Task: estimate the r²SCAN+rVV10 result for tetragonal BaCu2O2(100) with a cubic K2O(111) overlayer.
Answer: work of interfacial separation 0.738 J/m2, shortest nearest-neighbour distance across the interface 1.78 angstrom and interface dipole (ID) -1.74 eV

Q: What does r2SCAN meta-GGA give for orthorhombic B2HfMo in Amm2?
A: The volume is 11.4 Å³ per atom.

Q: What does r²SCAN+rVV10 give for Os(0001) in contact with TaC(001)?
A: The work of separation (WoS) is 3.82 J/m2, the min(W_sep, 2γ_metal) is 3.82 J/m2, the contact angle θ is 87.2 degrees and the equilibrium interface separation deq is 2.12 angstrom.

Task: estimate the r²SCAN+rVV10 with HSE06 band edges result for cubic ZnS(110) on top of orthorhombic CaTiO3(100).
Answer: valence band offset of the film with respect to the substrate 2.34 eV and conduction band offset of the film with respect to the substrate 1.82 eV

Task: estimate the r²SCAN+rVV10 with HSE06 band edges result for a vertical Sb2Te3/MoS2 heterostructure of monolayers.
Answer: conduction band offset of the top layer with respect to the bottom layer -0.380 eV

Q: What does r²SCAN+rVV10 with HSE06 band edges give for cubic NaCl(100) on top of tetragonal Zn3P2(100), fit 2?
A: The valence band offset of the film with respect to the substrate is -3.74 eV and the conduction band offset of the film with respect to the substrate is 1.77 eV.

Q: What does r²SCAN+rVV10 with HSE06 band edges give for hexagonal Si3N4(0001) on top of cubic AlP(111)B, fit 2?
A: The valence band offset of the film with respect to the substrate is -0.636 eV and the conduction band offset of the film with respect to the substrate is 2.89 eV.

Task: estimate the r²SCAN+rVV10 with HSE06 band edges result for ML TiS3 in contact with TaC(100) (remark: the sheet didn't stay whole; this method failed a lab check: a barrier's change between two contacts, against spectra).
Answer: ΦBn 0.0432 eV and ΦBp 1.07 eV